Computed values

According to HSE06 on r2SCAN geometries, an O atom (neighbours In at 2.08 Å (which has 3 O), In at 2.16 Å (5 O), In at 2.18 Å (5 O), In at 2.60 Å (6 O); 2.26 Å from the defect) at an O vacancy (charge +1; the missing O was bonded to 3 In; nearest metals In at 1.7 Å, In at 2.1 Å, In at 2.7 Å, In at 3.0 Å and In at 3.5 Å) in a-In–Ga–Zn–O with cation ratio In:Ga:Zn = 10:1:1 (remark: a learned potential made the glass; the structure isn't a minimum in HSE06; this form is never the stable one in HSE06) has a net s spin on the atom (in its PAW sphere) of 0.005 electrons and a net p spin on the atom (in its PAW sphere) of 0.080 electrons.